Simulation summary

Formula & Case & Functional & Remark & Result \\
\hline
V_O + H near the interface of a-Al₂O₃ on a-InGa₃Zn₂O₈ & 2.6 Å from interface 1 on the amorphous InGa₃Zn₂O₈ side & HSE06 & one site in one model; the passivant doesn't stay bonded at the defect; not checked against measurements & binding energy with respect to atomic H (positive = exothermic binding), q = +1 → +1 3.18 eV; binding energy E_b referenced to an isolated H atom, positive for a bound state, for the Fermi level at the conduction band minimum of amorphous InGa₃Zn₂O₈ 2.39 eV \\
V_O with added H near the a-SiO₂/a-InGaZnO₄ interface (model 2) & 1.7 Å from interface 1 on the amorphous SiO₂ side & HISS & one site in one model; includes a wider rearrangement of the stack; the passivant doesn't stay bonded at the defect; not checked against measurements & binding energy with respect to atomic H (positive = exothermic binding), q = +2 → +2 3.18 eV \\
O vacancy with added H near the interface of SiO2 on the polar faces of 4H-SiC & 0.9 Å into a-SiO₂ from interface 1, SiO₂/4H-SiC(0001) (Si face) & r2SCAN & one site in one model; the passivant doesn't stay bonded at the defect; not checked against measurements & binding energy with respect to atomic H (positive = exothermic binding), q = +2 → +2 1.62 eV; binding energy with respect to atomic H (positive = exothermic binding), q = 0 → 0 2.31 eV; energy released on binding a free H atom with the Fermi level in the middle of the 4H-SiC band gap 2.31 eV; hydrogen binding energy referenced to the isolated atom in the n-type limit (Fermi energy at the CBM of 4H-SiC, positive if favorable) 2.74 eV \\
Sn_Ga + H near the interface of amorphous Al₂O₃ on amorphous InGaZnO₄ & 6.9 Å from interface 1 on the amorphous InGaZnO₄ side & HSE06 & one site in one model; includes a wider rearrangement of the stack; not checked against measurements & H binding energy with E_F at the valence band edge of a-InGaZnO₄ (free-atom reference, positive = bound) 5.83 eV; binding energy of H relative to a free H atom (positive if bound), Fermi level at midgap of amorphous InGaZnO₄ 4.52 eV; binding energy E_b referenced to an isolated H atom, positive for a bound state, for the Fermi level at the conduction band minimum of amorphous InGaZnO₄ 3.21 eV \\